{"formula": "m-HfO2", "case": "niobium on the hafnium site paired with yttrium on the hafnium site, most favourable atomic arrangement for each defect charge", "xc": "HSEsol", "remark": "not checked against measurements", "defect relaxation volume for q = 0 [Å3]": 2.7, "slope of the defect formation energy versus biaxial strain in the (001) plane (tensile positive) for charge state 0 [meV/%]": -49, "strain coefficient of the formation energy for uniaxial stress along [100], tension positive, charge state q = 0 [meV/%]": -15}